First-principles data

Within DFT-PBE, CuCoGeSi(010) in Pmn21, no. 31 (11.3-Å-thick slab) is found to have an average DOS within approximately ±0.2 eV of the Fermi level of 0.599 states/eV per atom.